| Formula | Symmetry | Method | Remark | Result |
|---|---|---|---|---|
| orthorhombic Bi4Co3TcO12 | Pmm2, No. 25 | r2SCAN meta-GGA | - | cell volume per atom 13.5 Å³ per atom |
| monoclinic RbSm(CO3)2 | C2/c, No. 15 | r²SCAN+rVV10 | 4f levels left out | computed minimum direct band gap 4.87 eV |